First-principles data

optB86b-vdW on r²SCAN geometries run on TaSi2 (P6_222), vacancy-mediated migration of gold, on Ta's site, paired with a vacancy of Ta (remark: the same calculation in r2SCAN missed its lab check; an upper bound) finished: Ea for diffusion at constant cv = 4.90 eV